* polar o-phase (Pca21) ZrO2 (001) film with 6 layers of metal ions and vacuum on both sides, bulk polarization along c, pristine surfaces, named by the polarization of the unrelaxed slab: HSE06 on r²SCAN+rVV10 geometries (remark: not checked against measurements) E(parent bulk) − E(monoclinic P21/c bulk) 62.7 meV per cation
* a free-standing (110) film of 6 cation layers cut from tetragonal (P42/nmc) HfO2, indexed on a 3.6 × 3.6 × 5.2 Å cell, 2×1 cell, bare, held to its symmetry: LDA on r²SCAN+rVV10 geometries (remark: not checked against measurements) E(parent bulk) − E(monoclinic P21/c bulk) 114.6 meV per cation